crystal, case, method, remark, "core-level Hf 4f7/2 binding energy (from the vacuum level of the adsorbate-free surface, calibrated to one measured line) [eV]"
hydroxylated (-111) surface of monoclinic HfO2 with 2.3 terminal and 2.3 bridging OH groups per nm², "Hf atom (in Cl3Hf; bonded to 3 Cl, and to 3 O of the surface) of the adsorbed product of the step O-H* + HfCl4 → O-HfCl3* + HCl, surface coverage 0.76 nm⁻²", HSE06 ΔSCF on r2SCAN+rVV10 geometries, "its lab check passed, but had no case like this; its calibration, in a metal, may not carry over; the product may have lower forms; less sure for a transition metal in a compound", 21.99
α-cristobalite SiO2(101) with 4.9 single silanols per nm², "Hf atom (in Cl3GeH2HfO3; bonded to O and 3 Cl, and to O of the surface) of the adsorbed product of the step Ge-O-H* + HfCl4 → Ge-O-HfCl3* + HCl (earlier: GeCl4 binds at O-H and loses Cl as HCl, then H2O replaces the grafted group's Cl with OH, releasing HCl (three times)), coverage 0.61 per nm²", HSE06 ΔSCF on r2SCAN+rVV10 geometries, "its lab check passed, but had no case like this; its calibration, in a metal, may not carry over; the product may have lower forms; less sure for a transition metal in a compound", 23.12